compound	space group	case	theory	result
A15 Ta3Au	Pm-3n	W substituting for Ta, 1 in 24	r²SCAN+rVV10	density of states within about 0.4 eV of the Fermi level 1.051 states/eV per atom
SnHfS2Te2	P-3m1	V_S (q = 0) defect, supercell size: 24 atoms	vdW-DF2	density of states within about 0.4 eV of the Fermi level 0.259 states/eV per atom
MgSc4Zr	P4/mmm	Lu substituting for Sc (next to 8 Sc and 4 Zr), 1 in 16	AM05	density of states within about 0.4 eV of the Fermi level 1.496 states/eV per atom
Sn4AsSeS2	P2/m	-	OFR2	density of states within about 0.4 eV of the Fermi level 0.372 states/eV per atom
Al3CuNi	P3m1	V_Ni (q = 0) defect, supercell size: 30 atoms	SCAN+rVV10	density of states within about 0.4 eV of the Fermi level 0.210 states/eV per atom
Cu3Ni2Sc3	P-62m	-	OFR2	density of states within about 0.4 eV of the Fermi level 0.709 states/eV per atom
GaSc4N3	P63/mmc	-	hybrid DFT (HSE06)	density of states within about 0.4 eV of the Fermi level 0.175 states/eV per atom
Sn3InTi12	Pmmm	-	HSE12	density of states within about 0.4 eV of the Fermi level 1.037 states/eV per atom
Ti4C2AsP	P-6m2	V_Ti (q = 0) defect (site 2 of 2), supercell size: 32 atoms	r²SCAN+D3(BJ)	density of states within about 0.4 eV of the Fermi level 0.467 states/eV per atom
LaPdGaAl	R3m	Ge substituting for Ga, 1 in 8	hybrid DFT (HSE06)	density of states within about 0.4 eV of the Fermi level 0.473 states/eV per atom
Ni8Pd2CoMn	P-1	-	DFT (LDA)	density of states within about 0.4 eV of the Fermi level 1.431 states/eV per atom; spin polarisation near the Fermi level -43.73 %; largest spin moment on one atom 3.202 μB
ScY4As5	I4/m	Ti_Sc defect, 1 out of 4	DFT (r2SCAN)	density of states within about 0.4 eV of the Fermi level 0.153 states/eV per atom
Al2Ni2PtCo	P4mm	Cu_Co defect, 1 out of 4	DFT (r2SCAN)	density of states within about 0.4 eV of the Fermi level 0.613 states/eV per atom; spin polarisation near the Fermi level -22.97 %; net spin moment of the cell 5.647 μB; largest spin moment on one atom 1.710 μB
AlInSc2C	P4/mmm	Ga_In defect, 1 out of 6	DFT (r2SCAN)	density of states within about 0.4 eV of the Fermi level 0.232 states/eV per atom
Y4Ir7Ge6	Im-3m	Sn substituting for Ge, 8.33% Sn	DFT (r2SCAN)	density of states within about 0.4 eV of the Fermi level 0.344 states/eV per atom
L12 TaCo3	Pm-3m	Ga substituting for Ta, 1 in 8	DFT-PBEsol	density of states within about 0.4 eV of the Fermi level 1.229 states/eV per atom